HfZrGe2O8 in Pmmm / GGA-PBE / formation energy -2.39 eV/atom
Sc2InAl2N5 in R-3m / PET-MAD-S 1.6 (machine-learned potential) / formation energy -1.39 eV/atom
ZrTaSi4 in Amm2 / GGA-PBEsol / formation energy -0.55 eV/atom
Mn2HfTiO6 in R3 / GGA-PBEsol / formation energy -2.58 eV/atom
SrScFeO4 in P212121 / PBE+U / formation energy -2.83 eV/atom
InGa4ScN6 in Cm / DFT-LDA (remark: doubtful: it includes the strain energy of another functional's geometry) / formation energy -0.79 eV/atom
In4PAsSb2 in P3m1 / PET-MAD-S 1.6 (machine-learned potential) / formation energy -0.26 eV/atom
bismuth iron oxide (BiFeO3) in Pm-3m / GGA-PBE (remark: doubtful: it includes the strain energy of another functional's geometry) / formation energy -1.07 eV/atom
NbTiGeSi3 in C2 / GGA-PBE / formation energy -0.49 eV/atom
InAl2AsP2 in Cm / r2SCAN+D4 / formation energy -0.58 eV/atom
TaVO5 in Pmn21 / GGA-PBEsol / formation energy -2.60 eV/atom
CsCl-type lanthanum monotelluride / r2SCAN meta-GGA / formation energy -1.68 eV/atom; vs observed: LaTe (Fm-3m): formation enthalpy = -279.2 kJ/mol, or -1.447 eV/atom (298 K, Knudsen effusion mass spectrometry)
Pb3GeO4 in Cm / SevenNet-0 (machine-learned potential) (remark: doubtful: it includes the strain energy of another functional's geometry) / formation energy -1.11 eV/atom
FePtNi3 in I4mm / GGA-PBE / formation energy -0.04 eV/atom
ordered Hf0.5Zr0.5Si2 in F222 / GGA-PBE / formation energy -0.54 eV/atom
TiMoRu2 in P4/mmm / r2SCAN meta-GGA (remark: doubtful: it includes the strain energy of another functional's geometry) / formation energy -0.31 eV/atom